First-principles data

α-quartz SiO2(0001), 9.7 geminal silanols/nm², after OH → Cl exchange of 9.7 per nm², one impact of a neutral 50 eV Ar atom, incident along the normal, aimed at a point 0.1 Å from the highest Si atom, on a line that passes 1.31 Å from Cl 1.5 Å above the top and 0.10 Å from Si at the top, slab at 0 K; r2SCAN molecular dynamics (remark: one trajectory, not a mean); final Ek(remaining atoms) at t = 538 fs: 5.94 eV; final potential energy gain after 538 fs: 15.09 eV; time-integrated power lost through damping to the surrounding solid at the end of the 538 fs trajectory: 23.05 eV
pristine TiN(100), one impact of a neutral 50 eV Ar atom, incident at 55° from the normal, on a line that passes 1.00 Å from N at the top and 0.68 Å from Ti 0.2 Å below the top, slab at 0 K; r2SCAN molecular dynamics (remark: one trajectory, not a mean); final Ek(remaining atoms) at t = 347 fs: 6.15 eV; final potential energy gain after 347 fs: 6.08 eV; time-integrated power lost through damping to the surrounding solid at the end of the 347 fs trajectory: 12.20 eV